First-principles data

[DFT-LDA] UIrSi3 in I4mm, #107, (100) slab, t_film = 8.2 Å: magnetic moment = 0.41 μB/atom
[PBEsol+U] Fe2Si3Ge5As3P5 in P1: electron effective mass = 0.54 m_e
[SG4] CdZnTe2 in C2, #5, aluminum substitutional on cadmium (site 2 of 3), 1 in every 9 substituted: calculated widest gap near the Fermi level = 0.897 eV, calculated gap between filled and empty levels = 0.000 eV
[r²SCAN] Ba3Si2GeO9 in R-3m, #166: electron effective mass = 0.39 m_e
[GGA-PBEsol] Fe2Ni7 in P-31m, #162, neutral iron vacancy, 27-atom cell, Ni-rich growth conditions: formation energy = 1.52 eV
[r²SCAN] Sr2PtPd3 in R-3m, #166, zinc substitutional on platinum, 1 in every 4 substituted: lattice constant a = 5.591 Å, lattice constant c = 13.41 Å, mean distance from the doped site to its 6 nearest neighbours = 2.683 Å, change in volume per atom = 0.260 %
[HSE] RhGeTe in Pbca, #61, (010) slab, t_film = 9.6 Å: calculated band gap = 0.00 eV
[r²SCAN] ScPdGa in P-62m, #189, (10-10) slab, t_film = 18.9 Å: mean distance to the nearest neighbour = 2.665 Å, distance between the film's outermost nuclei = 17.21 Å, shortest distance between two atoms = 2.586 Å
[r²SCAN] Cd6Se5Te in Pmm2, #25, neutral cadmium vacancy (site 4 of 4), 24-site supercell: mean outward shift of the defect site's first shell of neighbours = -0.121 Å, largest shift of a host atom = 0.181 Å
[GGA-PBEsol] CdZn3S3Se in Pma2, #28, neutral zinc vacancy (next to 2 S and 2 Se), 32-atom cell, μi = μi(pure element): formation energy = 3.60 eV
[BEEF-vdW] Sc4GeAsTe2 in P2/m: density of states within about 0.4 eV of the Fermi level = 0.372 states/eV per atom
[evGW@r2SCAN] Ca2MgAsSb in Cmc2_1, #36: calculated band gap = 2.20 eV
[PET-OMAD-S (machine-learned potential)] Cd3Hg4ZnS8 in Pm, #6, neutral copper interstitial, 32-atom cell, μi = μi(pure element): formation energy = 0.89 eV
[r2SCANh] CaZrGeO5 in P-1, #2, lutetium substitutional on zirconium (site 2 of 2), 1 in every 4 substituted: calculated widest gap near the Fermi level = 4.519 eV, net spin moment of the cell = 1 μB, largest spin moment on one atom = 0.338 μB
[GGA-PBEsol] MnCoSb in Fm-3m, #225, silicon substitutional on antimony (site 1 of 2), 1 in every 8 substituted: lattice constant a = 11.29 Å, mean distance from the doped site to its 10 nearest neighbours = 2.632 Å, change in volume per atom = -2.422 %
[r²SCAN] Cu2ZnSiS4 in Pmn2_1, #31, iodine substitutional on sulfur (site 1 of 3), 6.25% I doping: net spin moment of the cell = 1 μB, largest spin moment on one atom = 0.259 μB
[DFT-LDA] ZrOTe in P4/nmm, #129, sheet, number of layers: 2: ionization potential = 5.38 eV
[BEEF-vdW] MgRuNiGa in F-43m, #216, (110) slab, t_film = 4.2 Å: density of states within about 0.2 eV of the Fermi level = 1.229 states/eV per atom
[PET-OMat-S (machine-learned potential)] Al5P4As in Cm, neutral P vacancy (site 3 of 4), 50-atom cell, from the pure elements: formation energy = 3.86 eV
[MS-PBEl] La2CoZnBi in P4/mmm, Au substituting for Zn, 1 in 6: density of states within about 0.4 eV of the Fermi level = 0.418 states/eV per atom
[DFT-LDA] NiSnSb in R-3m, In substituting for Sn, 12.5% In: density of states within about 0.4 eV of the Fermi level = 0.509 states/eV per atom
[HSE] Mo5WSi2 in P-4m2, #115: formation energy = -0.29 eV/atom
[r²SCAN] K2Ag2ZrS4 in C222, #21: calculated band gap = 2.38 eV
[DFT-LDA] YAsO in Imm2, #44, (100) slab, t_film = 3.9 Å: calculated band gap = 0.60 eV
[r²SCAN] SrGaSiH in P3m1, #156, germanium substitutional on gallium, 1 in every 9 substituted: lattice constant a = 4.173 Å, lattice constant c = 4.969 Å, change in volume per atom = -0.051 %
[GGA-PBEsol] CaMg2Al2N4 in Cm, #8: median energy of the optical transitions = 6.513 eV
[GGA-PBEsol] ZrPbO4 in I41md, (110) surface, 9.8 Å film: ionization potential = 7.66 eV
[vdW-DF3-opt1] TaMo15 in Pm-3m, #221, neutral tantalum antisite on the molybdenum site (site 1 of 4), 32-site supercell: density of states within about 0.4 eV of the Fermi level = 0.584 states/eV per atom
[GGA-PBEsol] Cd4O2TeSe in I-4, #82: shear modulus (Hill average) = 13.93 GPa, Young's modulus (Hill average) = 39.20 GPa, highest zone-centre vibration of the computed cell = 415.8 cm⁻¹, energy of mixing from Cd2OSe and Cd2OTe in the I-42d structure = 5.675 meV/atom, Poisson's ratio (Hill average) = 0.407, longitudinal speed of sound in a polycrystal = 3.729 km/s
[DFT-LDA] Rb2PdBr4Cl2 in I4/mmm, #139, (101) slab, t_film = 17.6 Å (remark: doubtful: it includes the strain energy of another functional's geometry): surface energy = 0.12 J/m2
[GGA-PBEsol] NiAs-type NbS, (10-10) slab, t_film = 16.9 Å: work function = 4.22 eV
[optPBE-vdW] SrCu2As2 in P4/nmm (remark: doubtful: it includes the strain energy of another functional's geometry): formation energy = -0.53 eV/atom